DFT results

alpha-quartz silica, (P(Si)–P(Si)) defect complex, q = +1, S = 1/2, approximately C1 symmetry by HSE06 hybrid DFT (remark: this charge is never the stable one) -> total spin population on the O atoms 0.44 electrons, total spin population on the P atoms 0.55 electrons, total spin population on the Si atoms 0.01 electrons
tetragonal strontium titanate, point defect V(Ti), q = -3, S = 1/2, approximately C1 symmetry by HSE06 hybrid DFT (remark: this charge is never the stable one; some of the distortion may be the host's own) -> total spin population on the O atoms 1.05 electrons, total spin population on the Sr atoms -0.01 electrons, total spin population on the Ti atoms -0.04 electrons